{"compound": "pyrochlore gadolinium stannate", "system": "-3% equibiaxial strain in (001)", "method": "rigid-ion Morse (force field)", "volume [Å³/atom]": 12.9}
{"compound": "BiSbSe₃", "space_group": "R3m, #160", "system": "at a pressure of 4 GPa", "method": "r2SCAN", "volume [Å³/atom]": 25.1}